{"compound": "Y2ScInN4", "space_group": "P4mm", "system": "-1% biaxial strain in the (001) plane", "method": "PBEsol on HSE06 bands+SOC", "remark": "doubtful", "electron mobility averaged over all directions at room temperature [cm²/(V s)]": 230.1, "mean mobility of electrons parallel to the strained plane at room temperature [cm²/(V s)]": 344.6, "μe,⊥(300 K) along the strain-plane normal [cm²/(V s)]": 0.852, "hole mobility at room temperature averaged over x, y and z [cm²/(V s)]": 111.5, "mean in-plane hole mobility at room temperature (plane of strain) [cm²/(V s)]": 161.6, "μh (300 K, perpendicular to the strained plane) [cm²/(V s)]": 11.38}
{"compound": "zinc-blende BeTe", "system": "applied [110]–[001] shear of +2.25%", "method": "PBEsol on HSE06 bands+SOC", "electron mobility averaged over all directions at room temperature [cm²/(V s)]": 372.8, "hole mobility at room temperature averaged over x, y and z [cm²/(V s)]": 716.1, "measured": "unstrained BeTe (zincblende, F-43m): hole mobility = 20 cm²/(V s) (298 K)"}
{"compound": "monoclinic GaAlS2Se", "space_group": "Cm", "system": "[010] axis strained uniaxially by -1.2%", "method": "PBEsol on HSE06 bands+SOC", "electron mobility averaged over all directions at room temperature [cm²/(V s)]": 230.6, "electron mobility μe in the loading direction at room temperature [cm²/(V s)]": 232.3, "average μe perpendicular to the stress direction at room temperature [cm²/(V s)]": 229.8, "hole mobility at room temperature averaged over x, y and z [cm²/(V s)]": 16.41, "hole mobility parallel to the applied stress at room temperature [cm²/(V s)]": 32.01, "300 K mobility of holes averaged over directions perpendicular to the stress [cm²/(V s)]": 8.609}
{"compound": "Sr2CdO3", "space_group": "P-3m1", "method": "PBEsol on HSE06 bands+SOC", "electron mobility averaged over all directions at room temperature [cm²/(V s)]": 113.5, "electron mobility in the ab plane at room temperature [cm²/(V s)]": 115.4, "electron mobility μe in the c direction at room temperature [cm²/(V s)]": 109.8}
{"compound": "trigonal BaInP", "space_group": "P3m1", "method": "PBEsol on HSE06 bands+SOC", "electron mobility averaged over all directions at room temperature [cm²/(V s)]": 322.1, "electron mobility in the ab plane at room temperature [cm²/(V s)]": 265.7, "electron mobility μe in the c direction at room temperature [cm²/(V s)]": 434.8, "hole mobility at room temperature averaged over x, y and z [cm²/(V s)]": 242.3, "basal-plane μp at room temperature [cm²/(V s)]": 127.9, "hole mobility parallel to c at room temperature [cm²/(V s)]": 471.3}
{"compound": "tetragonal MgCdS2", "space_group": "P-4m2", "method": "PBEsol on HSE06 bands+SOC", "electron mobility averaged over all directions at room temperature [cm²/(V s)]": 249.3, "electron mobility in the ab plane at room temperature [cm²/(V s)]": 252.3, "electron mobility μe in the c direction at room temperature [cm²/(V s)]": 243.2, "mean mobility of electrons parallel to the strained plane at room temperature [cm²/(V s)]": 252.3, "μe,⊥(300 K) along the strain-plane normal [cm²/(V s)]": 243.2, "hole mobility at room temperature averaged over x, y and z [cm²/(V s)]": 19.12}
{"compound": "CsK2Sb", "space_group": "Fm-3m", "system": "-3% biaxial strain in the (001) plane", "method": "PBEsol on HSE06 bands+SOC", "electron mobility averaged over all directions at room temperature [cm²/(V s)]": 215.4, "mean mobility of electrons parallel to the strained plane at room temperature [cm²/(V s)]": 197.8, "μe,⊥(300 K) along the strain-plane normal [cm²/(V s)]": 250.8}
{"compound": "hexagonal LiBa2AgSb2", "space_group": "P-6m2", "method": "PBEsol on HSE06 bands+SOC", "electron mobility averaged over all directions at room temperature [cm²/(V s)]": 99.51, "electron mobility in the ab plane at room temperature [cm²/(V s)]": 127.6, "electron mobility μe in the c direction at room temperature [cm²/(V s)]": 43.38, "hole mobility at room temperature averaged over x, y and z [cm²/(V s)]": 441.9, "basal-plane μp at room temperature [cm²/(V s)]": 587.6, "hole mobility parallel to c at room temperature [cm²/(V s)]": 150.6}
{"compound": "B2NP", "space_group": "P3m1", "system": "+1.5% biaxial strain in the (11-20) plane", "method": "PBEsol on HSE06 bands+SOC", "remark": "doubtful", "electron mobility averaged over all directions at room temperature [cm²/(V s)]": 321.3, "mean mobility of electrons parallel to the strained plane at room temperature [cm²/(V s)]": 349.5, "μe,⊥(300 K) along the strain-plane normal [cm²/(V s)]": 264.7, "hole mobility at room temperature averaged over x, y and z [cm²/(V s)]": 446.3, "μh (300 K, perpendicular to the strained plane) [cm²/(V s)]": 777.7}
{"compound": "tetragonal Ca4PBiO", "space_group": "I4mm", "method": "PBEsol on HSE06 bands+SOC", "electron mobility averaged over all directions at room temperature [cm²/(V s)]": 115.1, "electron mobility in the ab plane at room temperature [cm²/(V s)]": 144.1, "electron mobility μe in the c direction at room temperature [cm²/(V s)]": 57.04, "hole mobility at room temperature averaged over x, y and z [cm²/(V s)]": 101.8, "basal-plane μp at room temperature [cm²/(V s)]": 136.2, "hole mobility parallel to c at room temperature [cm²/(V s)]": 33.06}
{"compound": "MgCdSTe", "space_group": "Pmm2", "method": "PBEsol on HSE06 bands+SOC", "remark": "doubtful", "electron mobility averaged over all directions at room temperature [cm²/(V s)]": 320.0, "mean mobility of electrons parallel to the strained plane at room temperature [cm²/(V s)]": 311.2, "μe,⊥(300 K) along the strain-plane normal [cm²/(V s)]": 337.6, "hole mobility at room temperature averaged over x, y and z [cm²/(V s)]": 53.50, "mean in-plane hole mobility at room temperature (plane of strain) [cm²/(V s)]": 68.01, "μh (300 K, perpendicular to the strained plane) [cm²/(V s)]": 24.49}
{"compound": "HfNH", "space_group": "F-43m", "method": "PBEsol on HSE06 bands+SOC", "electron mobility averaged over all directions at room temperature [cm²/(V s)]": 149.9, "hole mobility at room temperature averaged over x, y and z [cm²/(V s)]": 46.32}
{"compound": "tetragonal AgAlSe2", "space_group": "P-4m2", "system": "+1.2% equibiaxial strain in (001)", "method": "PBEsol on HSE06 bands+SOC", "electron mobility averaged over all directions at room temperature [cm²/(V s)]": 616.6, "mean mobility of electrons parallel to the strained plane at room temperature [cm²/(V s)]": 624.0, "μe,⊥(300 K) along the strain-plane normal [cm²/(V s)]": 601.9, "hole mobility at room temperature averaged over x, y and z [cm²/(V s)]": 43.79, "mean in-plane hole mobility at room temperature (plane of strain) [cm²/(V s)]": 42.02, "μh (300 K, perpendicular to the strained plane) [cm²/(V s)]": 47.32}
{"compound": "rhombohedral InAlO3", "space_group": "R3m", "system": "-1.2% equibiaxial strain in (11-20)", "method": "PBEsol on HSE06 bands+SOC", "electron mobility averaged over all directions at room temperature [cm²/(V s)]": 314.4, "mean mobility of electrons parallel to the strained plane at room temperature [cm²/(V s)]": 304.1, "μe,⊥(300 K) along the strain-plane normal [cm²/(V s)]": 335.0}
{"compound": "GaS", "space_group": "R-3m", "system": "-2% uniaxial strain along [11-20]", "method": "PBEsol on HSE06 bands+SOC", "electron mobility averaged over all directions at room temperature [cm²/(V s)]": 86.72, "electron mobility μe in the loading direction at room temperature [cm²/(V s)]": 54.21, "average μe perpendicular to the stress direction at room temperature [cm²/(V s)]": 103.0, "hole mobility at room temperature averaged over x, y and z [cm²/(V s)]": 62.33, "hole mobility parallel to the applied stress at room temperature [cm²/(V s)]": 15.57, "300 K mobility of holes averaged over directions perpendicular to the stress [cm²/(V s)]": 85.71, "measured": "unstrained GaS (P63/mmc): electron mobility = 12 cm²/(V s) (Hall mobility), hole mobility = 80 cm²/(V s)"}
{"compound": "wurtzite AlN", "space_group": "P63mc", "system": "-2.4% biaxial strain in the (11-20) plane", "method": "PBEsol on HSE06 bands+SOC", "electron mobility averaged over all directions at room temperature [cm²/(V s)]": 625.7, "mean mobility of electrons parallel to the strained plane at room temperature [cm²/(V s)]": 553.5, "μe,⊥(300 K) along the strain-plane normal [cm²/(V s)]": 770.0, "hole mobility at room temperature averaged over x, y and z [cm²/(V s)]": 71.58, "mean in-plane hole mobility at room temperature (plane of strain) [cm²/(V s)]": 86.91, "μh (300 K, perpendicular to the strained plane) [cm²/(V s)]": 40.92, "measured": "unstrained AlN (P63mc): electron mobility = 426 cm²/(V s), hole mobility = 14 cm²/(V s) (298 K)"}
{"compound": "cubic ZnO", "space_group": "F-43m", "system": "+1.6% equibiaxial strain in (110)", "method": "PBEsol on HSE06 bands+SOC", "electron mobility averaged over all directions at room temperature [cm²/(V s)]": 416.9, "mean mobility of electrons parallel to the strained plane at room temperature [cm²/(V s)]": 428.1, "μe,⊥(300 K) along the strain-plane normal [cm²/(V s)]": 394.6, "measured": "unstrained ZnO (wurtzite, P63mc): electron mobility = 200 cm²/(V s) (bulk)"}
{"compound": "trigonal ZnHfN2", "space_group": "P3m1", "system": "[0001] axis strained uniaxially by +1.5%", "method": "PBEsol on HSE06 bands+SOC", "electron mobility averaged over all directions at room temperature [cm²/(V s)]": 21.55, "electron mobility μe in the loading direction at room temperature [cm²/(V s)]": 11.44, "average μe perpendicular to the stress direction at room temperature [cm²/(V s)]": 26.61, "hole mobility at room temperature averaged over x, y and z [cm²/(V s)]": 119.6, "hole mobility parallel to the applied stress at room temperature [cm²/(V s)]": 56.79, "300 K mobility of holes averaged over directions perpendicular to the stress [cm²/(V s)]": 151.0}
{"compound": "BN", "space_group": "F-43m", "system": "+2.4% uniaxial strain along [111]", "method": "PBEsol on HSE06 bands+SOC", "electron mobility averaged over all directions at room temperature [cm²/(V s)]": 985.0, "electron mobility μe in the loading direction at room temperature [cm²/(V s)]": 839.8, "average μe perpendicular to the stress direction at room temperature [cm²/(V s)]": 1058, "hole mobility at room temperature averaged over x, y and z [cm²/(V s)]": 326.0, "hole mobility parallel to the applied stress at room temperature [cm²/(V s)]": 165.5, "300 K mobility of holes averaged over directions perpendicular to the stress [cm²/(V s)]": 406.2, "measured": "BN (zincblende, F-43m): electron mobility = 200 cm²/(V s) (n-type, highest achieved, donor density 6e16 cm-3); unstrained BN (cubic, F-43m): hole mobility = 500 cm²/(V s) (300 K)"}
{"compound": "rhombohedral CdInPSe", "space_group": "R3m", "system": "[0001] axis strained uniaxially by -3%", "method": "PBEsol on HSE06 bands+SOC", "electron mobility averaged over all directions at room temperature [cm²/(V s)]": 1859, "electron mobility μe in the loading direction at room temperature [cm²/(V s)]": 1600, "average μe perpendicular to the stress direction at room temperature [cm²/(V s)]": 1989, "hole mobility at room temperature averaged over x, y and z [cm²/(V s)]": 130.2, "hole mobility parallel to the applied stress at room temperature [cm²/(V s)]": 275.9, "300 K mobility of holes averaged over directions perpendicular to the stress [cm²/(V s)]": 57.30}
{"compound": "zincblende MgSe", "system": "applied [001]–[110] shear of +1.2%", "method": "PBEsol on HSE06 bands+SOC", "electron mobility averaged over all directions at room temperature [cm²/(V s)]": 317.3, "hole mobility at room temperature averaged over x, y and z [cm²/(V s)]": 17.74}
{"compound": "trigonal AlGeP", "space_group": "P3m1", "method": "PBEsol on HSE06 bands+SOC", "electron mobility averaged over all directions at room temperature [cm²/(V s)]": 326.3, "electron mobility in the ab plane at room temperature [cm²/(V s)]": 299.9, "electron mobility μe in the c direction at room temperature [cm²/(V s)]": 379.1, "hole mobility at room temperature averaged over x, y and z [cm²/(V s)]": 499.8, "basal-plane μp at room temperature [cm²/(V s)]": 736.1, "hole mobility parallel to c at room temperature [cm²/(V s)]": 27.06}
{"compound": "rhombohedral Ba2AuSb", "space_group": "R-3m", "method": "PBEsol on HSE06 bands+SOC", "electron mobility averaged over all directions at room temperature [cm²/(V s)]": 316.4, "hole mobility at room temperature averaged over x, y and z [cm²/(V s)]": 123.5}
{"compound": "zinc-blende ZnTe", "system": "applied [001]–[110] shear of +1.5%", "method": "PBEsol on HSE06 bands+SOC", "electron mobility averaged over all directions at room temperature [cm²/(V s)]": 1252, "hole mobility at room temperature averaged over x, y and z [cm²/(V s)]": 174.9, "measured": "unstrained ZnTe (F-43m): hole mobility = 100 cm²/(V s) (298 K); unstrained ZnTe (zincblende, F-43m): electron mobility = 340 cm²/(V s) (300 K)"}